MgRh2In in Fm-3m, (110) surface, 8.9 Å film by r²SCAN → surface energy γ 1.67 J m-2
TiNb2C2 in C2/c, (110) surface, 13.3 Å film by HSE (remark: doubtful: it includes the strain energy of another functional's geometry) → surface energy γ 3.33 J m-2
Ga2AlSb3 in Pmm2, neutral Ga-on-Sb antisite (site 1 of 4), 24-atom cell by PBE0 → calculated width of the largest electronic gap close to EF 0.245 eV, calculated highest occupied to lowest unoccupied eigenvalue gap 0.000 eV
CsClF2 in Pnnm, neutral F vacancy, 32-atom cell, from the pure elements by r²SCAN → E_f 2.22 eV
Rh3Co3Ru2 intermetallic in P2/m, no. 10 by SevenNet-0 (machine-learned potential) → mean atomic volume 12.9 Å3/atom
HfTiSiGe in P21/m, (010) surface, 5.5 Å film by MACE-MPA-0 (machine-learned potential) → surface energy γ 1.66 J m-2
potassium hexachloroniobate(IV) in P-3m1, no. 164, (10-10) surface plane, d_slab = 11.9 Å by GGA-PBEsol → DOS within ~0.2 eV of EF 1.122 states/eV per atom
BaZrWN4 (barium zirconium tungsten nitride) in P21/m, no. 11, (110) surface plane, d_slab = 8.0 Å by HSE (remark: doubtful: the cells may differ in a second way, such as a distortion that only some of them made, so their differences needn't come from the stated change) → calculated direct band gap 2.841 eV